r2SCAN+SOC predicts that tetragonal Ag4Cu intermetallic in I4/mmm, #139 has a formation energy from the elements of 0.05 eV atom⁻¹.

MACE-MPA-0 (machine-learned potential) gives cubic magnesium scandium niobium oxide Mg2ScNbO6 in Fm-3m, #225 a formation energy from the elements of -2.50 eV atom⁻¹.